RPBE run on 2H-tungsten(IV) selenide [P63/mmc], oxygen incorporated on the selenium sublattice paired with interstitial hydrogen, 2H polytype, at the measured lattice, charge 0, C3v symmetry, local vibrational mode: the 2nd highest of 4, a bend or wag of H across its bond to O, 2-fold degenerate finished: vibrational wavenumber in the harmonic approximation using a cell with 72 sites and a single k point = 728 cm⁻¹
r²SCAN run on N_O + H near the interface of amorphous HfO2 on amorphous In3GaZn2O8, at a depth of 2.6 Å in amorphous In3GaZn2O8 from interface 1 (remark: one site in one model; includes a wider rearrangement of the stack; the passivant doesn't stay bonded at the defect; not checked against measurements) finished: binding energy with respect to atomic H (positive = exothermic binding), q = +1 → +1 = 3.68 eV
HSE06 on r²SCAN geometries run on non-crystalline In–Ga–Zn oxide with [In]:[Ga]:[Zn] = 1:3:6, In atom (bonded to 5 O; to 6 O without the defect; 2.45 Å from the defect) at an O vacancy holding one H (charge +1; as H on metal; the missing O was bonded to 1 In, 1 Ga and 2 Zn; nearest metals Zn at 1.9 Å, Zn at 2.0 Å, Ga at 2.4 Å, In at 2.4 Å and Zn at 2.9 Å) (remark: such values missed their lab check, which had only other elements; a learned potential made the glass; the sign means little, as η is near 1) finished: indium-115 quadrupolar coupling C_Q = 297 MHz
r²SCAN run on O vacancy with 2 added F atoms near the monoclinic HfO2(001)/amorphous SiO2 interface, interface 1, 0.2 Å deep in the monoclinic HfO2 (remark: one site in one model; the defect moves or rebonds away from this site; includes a wider rearrangement of the stack; not checked against measurements) finished: binding energy (positive if bound) relative to 2 separate atoms of interstitial F 4.7 Å into the amorphous SiO2 (Fermi level at the VBM of monoclinic HfO2) = 3.96 eV